We ran PBEsol on cubic TiCoRuAl (F$\bar{4}$3m, cubic) and found that its calculated density is 7.62 g/cc, its energy above the lowest-energy combination of other phases is -29 meV atom⁻¹ and its Fermi-level density of states is 0.05 per eV per atom. When monoclinic Ta$_{6}$Nb$_{2}$O$_{13}$F$_{11}$ (C2/m, monoclinic) is calculated with PBEsol, the calculated density is 5.69 g/cc, the energy above the lowest-energy combination of other phases is 20 meV atom⁻¹ and the Fermi-level density of states is 0.27 per eV per atom.